Calculated properties

Within LDA, CdO [Fm-3m] (+2% biaxial strain in the (001) plane, other dimensions held) is found to have a density of states within about 0.2 eV of the Fermi level of 0.240 states/eV per atom and a mean Fermi velocity of 2.245 10⁵ m/s.
Within r2SCAN, B2 TaRu [Pm-3m, cubic] (at 1.5 GPa) is found to have a density of states within about 0.2 eV of the Fermi level of 1.506 states/eV per atom and a mean Fermi velocity of 3.501 10⁵ m/s.
Within PBEsol, LaLuSbBi [R3m, rhombohedral] is found to have a density of states within about 0.2 eV of the Fermi level of 0.168 states/eV per atom and a mean Fermi velocity of 6.217 10⁵ m/s.
Within HSE06, Mg<sub>2</sub>B<sub>3</sub> [C2/m, monoclinic] is found to have a density of states within about 0.2 eV of the Fermi level of 0.241 states/eV per atom.